formula  space group  system  method  lattice constant a [Å]  lattice constant c [Å]  density [g/cm³]  mean distance to the nearest neighbour [Å]  shortest distance from O to its first shell of neighbours [Å]  longest distance from O to its first shell of neighbours [Å]
Sr2TiRuO6  P4/mmm, no. 123  under biaxial strain of +0.8% in the (001) plane  GGA-PBEsol  3.915  7.804  5.833  2.103  1.923  1.979